Simulation summary

GGA-PBEsol predicts that tetragonal Nb5TaTiN7 [I4mm, No. 107] (shear strain of +3.6% between the [001] and [100] directions) has a density of states within about 0.4 eV of the Fermi energy of 0.447 states/eV per atom. rev-vdW-DF2 predicts that GeBiSb3Te7 [P3m1] (-3.6% biaxial strain in the (0001) plane) has a length of lattice vector a of 4.171 angstrom, a unit cell dimension c of 24.73 angstrom, a crystal density of 6.864 g/cc, an average nearest-neighbor distance ⟨dNN⟩ of 3.006 angstrom, a d_min(Sb–first shell) of 2.989 angstrom and a longest Sb–X distance (X = first-shell neighbor) of 3.171 angstrom. GGA-PBE gives monoclinic ordered Si0.5Ge0.5 [P21/m, No. 11] ((001)-plane biaxial strain: +2.4%) a lowest q = 0 optical phonon frequency ν_opt (minus sign if imaginary) of 81.99 cm⁻¹. PBE+D3(BJ) predicts that trigonal Ga6In2Se5S3 [P3m1, No. 156] (under uniaxial strain of -0.8% in the [11-20] direction) has a ⟨ε⊥⟩ of 0.175 %.